DFT results

YPd2Ge2 (space group I4/mmm); PET-MAD-S 1.6 (machine-learned potential); heat of formation: -0.83 eV per atom
orthorhombic Ge2NiSi2Ti3 (space group Pmm2, no. 25); DFT (r2SCAN); heat of formation: -0.39 eV per atom
Ni3Si (space group Fm-3m); DFT-PBEsol; heat of formation: -0.42 eV per atom; vs expt.: Ni3Si (Pm-3m): formation enthalpy -149 kJ/mol (298 K)
monoclinic ordered Ga2S1.5SeTe0.5 (space group Cm, no. 8); SevenNet-l3i5 (machine-learned potential) (remark: doubtful: it includes the strain energy of another functional's geometry); heat of formation: -0.44 eV per atom
monoclinic Cu3PSSe3 (space group Cm, no. 8); PET-OMAD-S (machine-learned potential); heat of formation: -0.19 eV per atom
rhombohedral Co3Mn2 (space group R-3m, no. 166); DFT (r2SCAN); heat of formation: -0.15 eV per atom
tetragonal RhSnTa4 (space group I422, no. 97); hybrid DFT (HSE06); heat of formation: -0.11 eV per atom
monoclinic ClPTa (space group Cm, no. 8); HSE06+D3(BJ) (remark: doubtful: it includes the strain energy of another functional's geometry); heat of formation: -0.65 eV per atom
InBiTe (space group Pnma); vdW-DF-cx (remark: doubtful: it includes the strain energy of another functional's geometry); heat of formation: -0.21 eV per atom
trigonal CSi6V10 (space group P-31m, no. 162); DFT (r2SCAN); heat of formation: -0.69 eV per atom
tetragonal BiCu2In2Sb (space group P-4m2, no. 115); DFT (LDA); heat of formation: 0.12 eV per atom
orthorhombic MnTaTi (space group Imma, no. 74); DFT-PBEsol; heat of formation: -0.19 eV per atom
tetragonal SiTe3 (space group P4/mmm, no. 123); SCAN+rVV10; heat of formation: 0.26 eV per atom
cubic AuF6Zr (space group Fm-3m, no. 225); DFT-PBEsol; heat of formation: -2.50 eV per atom
tetragonal LaN2OTa (space group P4mm, no. 99); DFT (LDA); heat of formation: -2.28 eV per atom
tetragonal Be3Cd2Se5 (space group I-4m2, no. 119); MS0 (remark: doubtful: it includes the strain energy of another functional's geometry); heat of formation: -0.73 eV per atom